First-principles data

| Formula | Space group | System | experiment | Functional | Result |
|---|---|---|---|---|---|
| bismuth phosphate | Cmcm | - | - | HSE06+BSE | ground-state direct-exciton binding energy 0.536 eV; lowest dipole-allowed exciton energy 4.922 eV; n at 589 nm including e–h interaction 2.135 |
| thallium hexafluoroarsenate | R-3 | (11-20)-plane biaxial strain: -1.5% | - | G0W0+BSE | ground-state direct-exciton binding energy 2.315 eV; lowest dipole-allowed exciton energy 7.024 eV; n at 589 nm including e–h interaction 1.596 |
| C1 F1 O3 Rb1 Sr1 | P-6m2 | (10-10)-plane biaxial strain: +2% | - | HSE06+BSE | ground-state direct-exciton binding energy 1.956 eV; n at 589 nm including e–h interaction 1.606 |
| β-silicon nitride | P6_3/m | (0001)-plane biaxial strain: +1.5% | unstrained Si3N4 (β, P63/m): refractive index = 2.02 (single crystal, at 589 nm, in the basal plane, immersion); unstrained Si3N4 (γ, spinel, Fd-3m): exciton binding energy = 0.65 eV (approximate) | HSE06+BSE | ground-state direct-exciton binding energy 0.430 eV; n at 589 nm including e–h interaction 2.064 |